Computed values

| Formula | Space group | Method | Mean atomic volume [Å³/atom] |
|---|---|---|---|
| monoclinic Fe3Zn4Li3O10 | Pm, No. 6 | r2SCAN+U | 11.3 |
| CoAu2Ga6 | I4/mmm | r2SCAN | 17.3 |
| tetragonal WRaO4 | I41/a, No. 88 | PBE | 18.5 |
| K2HfBr6 | P21/c | r2SCAN | 33.9 |
| tetragonal Pd2Mn3F10 | P42/mnm, No. 136 | r2SCAN+U | 13.5 |
| Bi2Cd2Se5 | P-3m1 | r2SCAN+rVV10 | 28.8 |
| orthorhombic barium metasilicate | Pbcm, No. 57 | r2SCAN+rVV10 | 14.2 |
| tetragonal OsSm2Li7 | P4/mmm, No. 123 | r2SCAN | 22.9 |